{"compound": "tetragonal Ti5CN4", "space_group": "I4/mmm", "system": "neutral Ti vacancy (next to 4 C and 2 N), 50 atoms per supercell, pure elements as reference", "method": "DFT-LDA", "remark": "doubtful: it includes the strain energy of another functional's geometry", "formation energy [eV]": 6.56}
{"compound": "Cd2Zn5S6Se", "space_group": "R3m", "system": "neutral Zn-on-Cd antisite (next to 4 S), 42-atom cell, from the pure elements", "method": "SG4", "formation energy [eV]": -0.53}